1. diamond-cubic Ge (Fd-3m), N on Ge's site next to interstitial O, at the measured lattice, charge 0, spin 1/2, about C1 symmetry, nucleus: Ge with 4 Ge at 2.44 to 2.45 Å, 2.45 Å from the atom with the most spin: PBEsol on HSE06 geometries (remark: rough, as it's sensitive to the k-mesh; the isotropic part lacks core polarization) isotropic component of the germanium-73 hyperfine tensor -0.79 MHz, b(⁷³Ge) (hyperfine tensor with A∥ = a + 2b) -1.78 MHz
2. SiHCl3* → SiCl3* + H* (MnP-type RhSi(011), b < a < c, Si-terminated, precovered with 12.6 Si nm⁻²), in-plane cell area 1.58 nm²: harmonic transition-state theory on rev-vdW-DF2 (remark: this method missed its lab check on clean surfaces' barriers; the search may have missed a lower arrangement of the layer; may be too fast, as any rise to the separated fragments isn't counted) log10(k1/s⁻¹), forward step, T = 200 °C 8.9, log10(k1/s⁻¹), forward step, T = 300 °C 9.4, log10(k1/s⁻¹), forward step, T = 400 °C 9.8, base-10 logarithm of the reactive sticking coefficient at 300 °C -3.0
3. ordered Hf0.5Zr0.5O2 (Pc), Pt at the Hf position (Pt_Hf), polar orthorhombic phase, Hf and Zr in alternate (001) planes, charge -1, spin 1/2, about C1 symmetry, nucleus: O with 1 Pt at 2.07 Å, 1 Hf at 2.17 Å and 2 Zr at 2.18 to 2.27 Å, 2.07 Å from the atom with the most spin: HSE06 hybrid DFT local p-channel spin population (PAW-sphere projection) 0.012 electrons
4. bare Rh(111), ordered monolayer of the phosphonic acid C6H7O3P (R-PO(OH)2 → RPO3* + H2, R = phenyl), 4.02 molecules per nm², 2 per cell: optB88-vdW on rev-vdW-DF2 geometries (remark: this kind of calculation missed its lab check; such changes were mostly too negative; noisy by about 0.05 eV) overlayer-induced change in work function ΔW -1.15 eV
5. ligand-exchange pathway from TaBr5 + GeH4 to TaHBr4 + GeH3Br in the gas phase: ωB97X-D3(BJ) length of the reacting Ta–Br bond in the first reactant 2.46 Å, MBO(Ta–Br) for the reacting bond in the first reactant 1.15, first reactant's Hirshfeld charge on tantalum 0.48 e, bond distance d(Ge–H) (reactant 2, reacting bond) 1.53 Å, BO_Mayer(Ge–H) of the reacting bond in reactant 2 0.96, charge on the germanium centre in the second reactant by Hirshfeld partitioning 0.24 e
6. nitrided SiO2 on the polar faces of 4H-SiC, interstitial H (charge +1; 2.0 Å into the 4H-SiC from the interface at the Si face (0001) of 4H-SiC; nearest its centre are H at 0.0 Å, C at 1.1 Å and Si at 1.8 Å) in a stack: PBEsol on HSE06 geometries (remark: atoms' shifts narrowly missed their lab check; one small model of the interface) defect-induced initial-state C 1s core-level shift for one atom 1.1 Å from the defect center 0.65 eV, defect-induced initial-state Si 2p core-level shift for one atom 1.8 Å from the defect center 1.08 eV, defect-induced initial-state Si 2p core-level shift for one atom 2.2 Å from the defect center 0.41 eV, defect-induced initial-state Si 2p core-level shift for one atom 2.3 Å from the defect center 0.33 eV, defect-induced initial-state Si 2p core-level shift for one atom 2.5 Å from the defect center 0.34 eV, defect-induced ΔEB(C 1s) (initial state, averaged over 2 atoms 2.6 Å from the defect center) 0.69 eV
7. ScAl (Pm-3m), free-standing 1.18 nm thick (100) film, 7 atomic layers, both faces Al-terminated, 300 K, current along [011]: RPBE on rescaled r2SCAN geometries (remark: not checked against measurements) width-normalised ballistic conductance for a chemical potential shift of -0.2 eV 7.58 G₀/nm, width-normalised ballistic conductance for a chemical potential shift of -0.1 eV 6.90 G₀/nm, width-normalised ballistic conductance for a chemical potential shift of +0.1 eV 5.94 G₀/nm, width-normalised ballistic conductance for a chemical potential shift of +0.2 eV 5.86 G₀/nm
8. amorphous In-Ga oxide (In:Ga = 3:1), In atom (bonded to 5 O; 2.63 Å from the defect) at an O vacancy with one H 3.6 Å away (charge -1; as H on metal; the missing O was bonded to 3 In and 1 Ga; the metals nearest to the vacant site are Ga at 1.3 Å, In at 1.7 Å, In at 2.6 Å, In at 2.6 Å and In at 3.7 Å): r2SCAN meta-GGA (remark: such values missed their lab check, which had only other elements; a learned potential made the glass; metals trap two of the electrons, and in HSE06 such forms are almost never as stable as charge +1) quadrupole coupling constant C_Q of ¹¹⁵In -193 MHz, EFG asymmetry parameter η 0.69